Simulation summary

r²SCAN predicts that VIn$_3$O$_6$ (space group R3, #146) (AFM, alternating (10-11) planes) (remark: doubtful: the average over energy may be far from the value at the Fermi level itself, and can even change the other way) has a DOS within ~0.4 eV of E$_F$ of 0.196 states/eV per atom. GFN1-xTB (tight binding) predicts that ZrMo$_2$SnS$_8$ (space group P2/m, #10) (4 GPa) has a DOS within ~0.4 eV of E$_F$ of 0.426 states/eV per atom. GGA-PBEsol gives MoFeIrGe (space group R3m, #160) a DOS within ~0.4 eV of E$_F$ of 0.990 states/eV per atom and a highest spin magnetic moment among all atomic sites of 2.407 μB. TPSS gives NaLuTe$_2$ (space group P-6m2, #187) a DOS within ~0.4 eV of E$_F$ of 0.420 states/eV per atom. GGA-PBEsol predicts that La$_8$Cu$_2$Ag (space group C2/m, #12) (ε$_{biax}$ = -2.4% in the (010) plane, all other strains zero) has a DOS within ~0.4 eV of E$_F$ of 1.061 states/eV per atom, an energy difference ΔE with respect to the unstrained lattice of 9.489 meV per atom and a mean in-plane stress σ$_∥$ (positive = tensile) of -2.288 GPa. optPBE-vdW gives MnNi2In3 (space group P4/mmm) (at 6 GPa) a DOS within ~0.4 eV of E$_F$ of 0.522 states/eV per atom and a highest spin magnetic moment among all atomic sites of 2.902 μB. GGA-PBEsol gives Mn$_2$Co$_2$Al$_7$ (space group C2/m, #12) (remark: doubtful: this method may have relaxed the cell to another structure than the given one) a DOS within ~0.4 eV of E$_F$ of 0.664 states/eV per atom, a spin polarization around the Fermi energy of -1.59 % and a highest spin magnetic moment among all atomic sites of 0.078 μB. GGA-PBEsol gives Sr$_3$Cu$_2$Fe$_2$O$_5$S$_2$ (space group I4/mmm, #139) ((001) plane strained biaxially by -2%) a DOS within ~0.4 eV of E$_F$ of 0.341 states/eV per atom, a spin polarization around the Fermi energy of -32.41 %, a highest spin magnetic moment among all atomic sites of 2.930 μB, an energy difference ΔE with respect to the unstrained lattice of 7.758 meV per atom and a mean in-plane stress σ$_∥$ (positive = tensile) of -4.708 GPa. r²SCAN predicts that Hf$_3$Zr$_2$TiCu$_6$ (space group Cmm2, #35) has a DOS within ~0.4 eV of E$_F$ of 0.536 states/eV per atom. HSE12s predicts that Nb$_{11}$Cr (space group Cmmm, #65) has a DOS within ~0.4 eV of E$_F$ of 1.059 states/eV per atom. r²SCAN+rVV10 gives Mo$_2$Sn$_3$S$_6$Se$_4$ (space group P3m1, #156) (using the V$_2$Sn$_3$S$_6$Se$_4$ cell parameters) (remark: doubtful: the average over energy may be far from the value at the Fermi level itself, and can even change the other way) a DOS within ~0.4 eV of E$_F$ of 0.306 states/eV per atom. GGA-PBEsol gives W$_6$Si$_3$C$_2$N (space group P2, #3) a DOS within ~0.4 eV of E$_F$ of 0.467 states/eV per atom. r²SCAN predicts that Mn$_2$FeGa$_3$ (space group P4/mmm, #123) has a DOS within ~0.4 eV of E$_F$ of 0.488 states/eV per atom, a spin polarization around the Fermi energy of -12.75 % and a highest spin magnetic moment among all atomic sites of 3.171 μB. GGA-PBEsol gives Mg2GdNi9 (space group R-3m) a DOS within ~0.4 eV of E$_F$ of 1.071 states/eV per atom, a spin polarization around the Fermi energy of 16.69 % and a highest spin magnetic moment among all atomic sites of 6.808 μB. r²SCAN predicts that HfZrV6Ge4 (space group Amm2) (+1.2% biaxial strain in the (001) plane) (remark: doubtful: the average over energy may be far from the value at the Fermi level itself, and can even change the other way) has a DOS within ~0.4 eV of E$_F$ of 0.505 states/eV per atom. WC gives W$_5$MoN$_6$ (space group P3m1, #156) ((0001) plane strained biaxially by -1%) a DOS within ~0.4 eV of E$_F$ of 0.657 states/eV per atom. r²SCAN gives NbWMn2 (space group Pm-3m) a DOS within ~0.4 eV of E$_F$ of 0.769 states/eV per atom and a total-energy difference E − E(ordered Fm-3m) of 4.723 meV per atom. optB86b-vdW gives Nb2WTiO8 (space group Cmmm) a DOS within ~0.4 eV of E$_F$ of 0.483 states/eV per atom. HSE predicts that CGe$_{13}$Si$_2$ (space group P3m1, #156) has a DOS within ~0.4 eV of E$_F$ of 0.038 states/eV per atom. GGA-PBEsol gives In7Zn5 (space group Pmm2) (remark: doubtful) a DOS within ~0.4 eV of E$_F$ of 0.411 states/eV per atom. HSE predicts that Fe3In2Si4 (space group Cmcm) has a DOS within ~0.4 eV of E$_F$ of 0.163 states/eV per atom. r²SCAN predicts that LaY$_2$O$_4$ (space group Cmcm, #63) ((001) plane strained biaxially by -0.75%) (remark: doubtful: the average over energy may be far from the value at the Fermi level itself, and can even change the other way) has a DOS within ~0.4 eV of E$_F$ of 0.206 states/eV per atom. HSE predicts that MnFe$_8$Pt$_2$Pd (space group Amm2, #38) (remark: not the ground state) has a DOS within ~0.4 eV of E$_F$ of 0.344 states/eV per atom, a spin polarization around the Fermi energy of -47.09 % and a highest spin magnetic moment among all atomic sites of 4.092 μB. r²SCAN predicts that TaSe$_2$ (space group P2$_1$/c, #14) has a DOS within ~0.4 eV of E$_F$ of 0.370 states/eV per atom.